DFT results

Task: estimate the the RPA on a reaction (on r2SCAN's orbitals) result for LaRuSi$_{3}$ (space group I4mm, #107).
Answer: energy to give off solid La by the RPA 1.71 eV per La atom